When tetragonal Fe-Ni-Zn-Ag compound FeNiZn4Ag2 (P4/mmm) is calculated with SOGGA (remark: doubtful: it includes the strain energy of another functional's geometry), the E_form is 0.0 eV atom⁻¹. We ran LDA on trigonal LuYH2ClI3 (P3m1) (1 + 1 superlattice) and found that its E_form is -1.6 eV atom⁻¹.